{"compound": "(010)-oriented MgCd4Se2Te3 surface", "space_group": "Cm", "system": "film thickness 6.7 Å", "method": "DFT-PBEsol", "E_surf [J m-2]": 0.33}
{"compound": "(0001)-oriented Au3Al2 surface", "space_group": "R-3m", "system": "film thickness 10.3 Å", "method": "DFT-HSE06", "remark": "doubtful: it includes the strain energy of another functional's geometry", "E_surf [J m-2]": 0.86}
{"compound": "(100)-oriented MnFeCoNi surface", "space_group": "I-4m2", "system": "film thickness 5.2 Å", "method": "DFT-r2SCAN", "remark": "doubtful: it includes the strain energy of another functional's geometry", "E_surf [J m-2]": 1.63}
{"compound": "Ba2Cu2O3", "space_group": "C2/m", "system": "(100) surface, 12.9 Å film", "method": "r2SCAN+D4", "E_surf [J m-2]": 0.62}
{"compound": "(110)-oriented full-Heusler Co2MnGa surface", "system": "film thickness 4.0 Å", "method": "DFT-PBEsol", "E_surf [J m-2]": 2.41}
{"compound": "(100)-oriented NaBTiO4 surface", "space_group": "I-4", "system": "film thickness 4.9 Å", "method": "r2SCAN+D3(BJ)-ATM", "E_surf [J m-2]": 0.64}
{"compound": "CoAl", "space_group": "P213", "system": "(001) surface, 9.1 Å film", "method": "PET-OMat-S (machine-learned potential)", "E_surf [J m-2]": 1.97}
{"compound": "(010)-oriented La2NiTiO6 surface", "space_group": "P21/c", "system": "film thickness 11.1 Å", "method": "optPBE-vdW", "remark": "doubtful: it includes the strain energy of another functional's geometry", "E_surf [J m-2]": 1.24}
{"compound": "(111)-oriented Y2FeGa6 surface", "space_group": "Fm-3m", "system": "film thickness 14.8 Å", "method": "PET-OMat-S (machine-learned potential)", "E_surf [J m-2]": 0.98}
{"compound": "(001)-oriented V11Ru surface", "space_group": "Immm", "system": "film thickness 12.5 Å", "method": "SOGGA", "remark": "doubtful: it includes the strain energy of another functional's geometry", "E_surf [J m-2]": 3.03}
{"compound": "(111)-oriented Nb2Ru6B surface", "space_group": "Fm-3m", "system": "film thickness 13.6 Å", "method": "DFT-HSE06", "remark": "doubtful: it includes the strain energy of another functional's geometry", "E_surf [J m-2]": 3.00}
{"compound": "Cs5CuSb2", "space_group": "R-3m", "system": "(11-20) surface, 15.9 Å film", "method": "DFT-HSE06", "E_surf [J m-2]": 0.23}
{"compound": "(001)-oriented rock-salt AgF surface", "space_group": "Fm-3m", "system": "film thickness 12.2 Å", "method": "rev-vdW-DF2", "remark": "doubtful: it includes the strain energy of another functional's geometry", "E_surf [J m-2]": 0.37}
{"compound": "(10-10)-oriented wurtzite LiBr surface", "system": "film thickness 3.6 Å", "method": "DFT-PBEsol", "E_surf [J m-2]": 0.15}
{"compound": "MgHg2S3", "space_group": "Cmc21", "system": "(100) surface, 12.3 Å film", "method": "N12", "remark": "doubtful: it includes the strain energy of another functional's geometry", "E_surf [J m-2]": 0.13}
{"compound": "(11-20)-oriented AgInTe2 surface", "space_group": "P3m1", "system": "film thickness 4.6 Å", "method": "MACE-MPA-0 (machine-learned potential)", "E_surf [J m-2]": 0.15}